Calculated properties

crystal & space group & theory & result \\
\hline
MgCdGe$_{2}$As$_{4}$ & I-4, no. 82 & PBEsol & G$_{H}$ 26.78 GPa; E$_{Hill}$ 69.87 GPa; max. Γ phonon freq. (computed cell) 292.0 1/cm; mixing energy relative to CdGeAs$_{2}$ and MgGeAs$_{2}$ in the I-42d structure -0.564 meV atom⁻¹; ν (Hill average) 0.304; polycrystalline longitudinal sound velocity 4.424 km/s \\
ZnSiN2 & R3m & PET-OMAD-S (machine-learned potential) & G$_{H}$ 94.60 GPa; E$_{Hill}$ 241.8 GPa; elastic stiffness constant C$_{11}$ 332.0 GPa; elastic stiffness constant C$_{12}$ 111.0 GPa; elastic stiffness constant C$_{13}$ 95.10 GPa; elastic stiffness constant C$_{33}$ 367.6 GPa \\
ordered In$_{0.8}$Al$_{0.2}$As & Cm, no. 8 & PET-OMat-S (machine-learned potential) & G$_{H}$ 27.77 GPa; E$_{Hill}$ 70.57 GPa; ν (Hill average) 0.271; empirical-model Hv 4.193 GPa; polycrystalline longitudinal sound velocity 4.180 km/s; aggregate shear-wave velocity V$_{S}$ 2.343 km/s \\
Al$_{3}$As$_{2}$Sb & I-4m2, no. 119 & PBEsol & G$_{H}$ 35.01 GPa; E$_{Hill}$ 89.02 GPa; elastic stiffness constant C$_{11}$ 118.7 GPa; elastic stiffness constant C$_{12}$ 27.54 GPa; elastic stiffness constant C$_{13}$ 48.98 GPa; elastic stiffness constant C$_{33}$ 95.57 GPa \\